| Compound | Symmetry | System | Theory | Remark | Result |
|---|---|---|---|---|---|
| CdZnS2 | P3m1 | neutral Cd vacancy (site 3 of 4), 48-atom cell | PBE | doubtful: the moment doesn't fit the electron count, so bands are partly filled on this k-mesh | net spin moment of the cell 1.554 μB; largest spin moment on one atom 0.216 μB |
| KYF2I2 | R3m | substitutional Se impurity at the I site (6-fold site), 1-in-8 replacement | LDA | doubtful | net spin moment of the cell 0.000 μB; largest spin moment on one atom 0.000 μB |
| CoV2O6 | C2/m | neutral vanadium vacancy, 27-atom host supercell | PBE+rVV10L+U | - | net spin moment of the cell 12 μB; largest spin moment on one atom 3.151 μB |
| MgZn4O5 | Cm | neutral Zn vacancy (site 3 of 4), 30-atom host supercell | PBEsol | - | net spin moment of the cell 1.928 μB; largest spin moment on one atom 0.225 μB |
| LaCuOS | Cmme | Mg substituting for Cu, under +0.5% of biaxial strain in the (110) plane, 25% Mg | PBE | doubtful: the moment doesn't fit the electron count, so bands are partly filled on this k-mesh | net spin moment of the cell 0.590 μB; largest spin moment on one atom 0.036 μB |
| Hf2ZrS3Se3 | P3m1 | substitutional As impurity at the Se site (site 3 of 3), 1-in-12 replacement | PBE | doubtful | net spin moment of the cell 0.302 μB; largest spin moment on one atom 0.145 μB |
| GeSi2O6 | C2 | Al substituting for Si, 1 in 8 | PBEsol | - | net spin moment of the cell 1 μB; largest spin moment on one atom 0.116 μB |
| CuFeMn2O6 | R3 | neutral O vacancy (3-fold site), 40-atom host supercell | PBEsol | - | net spin moment of the cell 6 μB; largest spin moment on one atom 3.305 μB |
| hexagonal InN | - | substitutional Cd impurity at the In site, 1-in-18 replacement | PBE | doubtful | net spin moment of the cell 0.398 μB; largest spin moment on one atom 0.037 μB |
| LiBiSn2O6 | R3 | substitutional Pb impurity at the Bi site, 1-in-4 replacement | mBJ | - | net spin moment of the cell 1 μB; largest spin moment on one atom 0.183 μB |
| Mg5ZnO6 | C2/m | substitutional Cu impurity at the Mg site (site 2 of 3), x_Cu = 20% | LDA | - | net spin moment of the cell 1 μB; largest spin moment on one atom 0.563 μB |
| NaSnP | P63mc | neutral P interstitial, 24-atom cell | HSE06 | doubtful | net spin moment of the cell 0.500 μB; largest spin moment on one atom 0.071 μB |
| ScInGa2O6 | R3 | substitutional Pb impurity at the In site, 1-in-4 replacement | PBEsol | - | net spin moment of the cell 0.926 μB; largest spin moment on one atom 0.130 μB |
| Al2GaN3 | I4/mmm | C substituting for N (next to 2 Al and 4 Ga), 1 in 15 | RPBE | doubtful: the moment doesn't fit the electron count, so bands are partly filled on this k-mesh | net spin moment of the cell 0.820 μB; largest spin moment on one atom 0.146 μB |
| Hf3SSe5 | P3m1 | neutral Hf vacancy (site 3 of 3), 63-atom host supercell | PBE+D3(BJ) | doubtful: the moment doesn't fit the electron count, so bands are partly filled on this k-mesh | net spin moment of the cell 0.655 μB; largest spin moment on one atom 0.063 μB |
| SnSi5C6 | P3m1 | neutral Si vacancy (site 5 of 5), 36-atom host supercell | AM05 | doubtful: the moment doesn't fit the electron count, so bands are partly filled on this k-mesh | net spin moment of the cell 1.124 μB; largest spin moment on one atom 0.223 μB |
| Mg3NH3 | Pm-3m | neutral N vacancy, 56-atom host supercell | PBEsol | doubtful | net spin moment of the cell 0.923 μB |
| ZrTiS4 | P-3m1 | substitutional Nb impurity at the Zr site, 1-in-4 replacement | LDA | doubtful | net spin moment of the cell 0.000 μB; largest spin moment on one atom 0.000 μB |
| CaHfO2F2 | R3m | neutral Ca vacancy, 24-atom host supercell | PBE | - | net spin moment of the cell 2 μB; largest spin moment on one atom 0.391 μB |
| zincite (ZnO) | - | substitutional N impurity at the O site, x_N = 25% | PBEsol0 | doubtful | net spin moment of the cell 0.320 μB; largest spin moment on one atom 0.187 μB |
| NaBaSrO6Cl | F-43m | substitutional Ca impurity at the Na site, 1-in-4 replacement | PBEsol | doubtful | net spin moment of the cell 0.394 μB; largest spin moment on one atom 0.029 μB |
| InAl5N6 | R3 | neutral Al vacancy (site 2 of 3), 24-atom cell | AM05 | doubtful | net spin moment of the cell 0.444 μB; largest spin moment on one atom 0.100 μB |
| Mg2Zn3O5 | R3m | neutral Zn vacancy (site 2 of 3), 30-atom host supercell | PBE | doubtful: the moment doesn't fit the electron count, so bands are partly filled on this k-mesh | net spin moment of the cell 1.867 μB; largest spin moment on one atom 0.340 μB |
| CuScSe2 | I-42d | substitutional Cd impurity at the Sc site, x_Cd = 12.5% | PBEsol | doubtful | net spin moment of the cell 0.330 μB; largest spin moment on one atom 0.042 μB |